{"compound": "RuIO6", "space_group": "R-3", "method": "DFT-r2SCAN", "density [g/cm³]": 5.99, "energy above competing phases [meV/atom]": 110, "cohesive energy [eV/atom]": 3.52}